According to HSE, Al_{i} in cubic BAs (in the q = +1 charge state) (remark: rough, as its electronic state depends on the k-points; the force constants are rough) has an Al–B bond-stretching stiffness for each of the 4 B atoms closest to Al of 6.9 eV/Å² and an Al–As bond-stretching stiffness for each of the 6 As atoms closest to Al of 5.8 eV/Å².